Calculated properties

Formula, Symmetry, System, Theory, Remark, Result
SnSi3, Cmcm, -, DFT-HSE06, -, calculated bandgap 0.8 eV
TaNiGa, F-43m, -2% biaxial strain in the (001) plane, PET-OMat-S (machine-learned potential), without LO-TO splitting, highest optical phonon frequency at Γ 278 cm^-1
InGa6N4Sb3, Cm, -, MACE-MPA-0 (machine-learned potential), -, bulk modulus 52 GPa
SrLaSi4, I-4m2, -, DFT-HSE06, doubtful: it includes the strain energy of another functional's geometry, formation energy from the elements -0.5 eV per atom